Calculated properties

| Crystal | Space group | System | Method | Near-Fermi-level density of states (DOS, window half-width ≈ 0.2 eV) [states/eV per atom] |
|---|---|---|---|---|
| Ti$_2$S | P6$_3$/mmc | in the unit cell of Ti$_2$Se | mBEEF | 0.842 |